formula  theory  remark  result
non-crystalline Hf–Al–O (29.4 at.% Hf, 4.8 at.% Al and 65.9 at.% O)  r2SCAN  a learned potential made the glass  ε_s 17.547
non-crystalline GaSe (atomic ratio Ga:Se = 13:87)  r2SCAN+rVV10  a learned potential made the glass  dens. 4.38 g cm⁻³